First-principles data

Rh2CuAl in P4mm; HISS; theoretical band gap: 0.00 eV